{"compound": "rhombohedral Zn4HgSe2Te3", "space_group": "R3m", "system": "+1.2% [11-20] uniaxial strain", "method": "r2SCAN", "remark": "without LO-TO splitting", "top zone-centre optical mode [cm⁻¹]": 218}
{"compound": "tetragonal ordered MnIn0.5Ga0.5", "space_group": "P4/mmm", "method": "SCAN+rVV10", "remark": "doubtful", "V/N [Å³/atom]": 15.7}
{"compound": "tetragonal Pb2MgS2Se", "space_group": "I4/mmm", "system": "under 4 GPa pressure", "method": "HSE06", "calculated min. direct gap [eV]": 1.540}
{"compound": "Co2Sn3", "space_group": "P-3m1", "method": "AM05", "formation enthalpy [eV atom⁻¹]": -0.08}
{"compound": "trigonal TaMg2O3", "space_group": "P-3m1", "method": "HSE06", "V/N [Å³/atom]": 9.7}
{"compound": "trigonal PtSnZrS6", "space_group": "P3m1", "system": "+1.5% shear, axes [1-100] and [0001]", "method": "rVV10", "frequency of the lowest Γ-point optical mode (negative values denote imaginary frequencies) [cm⁻¹]": 23.95}
{"compound": "monoclinic Rh4YLa3", "space_group": "Cm", "method": "N12", "calculated band-gap energy [eV]": 0.00}
{"compound": "orthorhombic Al3Ag4", "space_group": "Immm", "system": "under biaxial strain of +2% in the (001) plane", "method": "PET-MAD-S 1.6 (machine-learned potential)", "remark": "without LO-TO splitting", "top zone-centre optical mode [cm⁻¹]": 281}
{"compound": "hexagonal InV4C2As", "space_group": "P-6m2", "method": "PBEsol", "calculated band-gap energy [eV]": 0.00}
{"compound": "tetragonal Ni2AuW", "space_group": "I-4m2", "method": "PBEsol", "DOS within ~0.2 eV of E_F [states/eV per atom]": 0.793, "Fermi-surface average of v_F [10⁵ m/s]": 2.616, "VRH shear modulus G [GPa]": 75.13, "E_Hill [GPa]": 205.4, "C11 [GPa]": 304.5, "C12 [GPa]": 257.6}
{"compound": "trigonal K2CsBr3", "space_group": "P-3m1", "method": "N12", "Debye characteristic temperature from elastic data [K]": 142.0}
{"compound": "SnPbSi2O8", "space_group": "Cmmm", "method": "r2SCAN", "V/N [Å³/atom]": 10.3}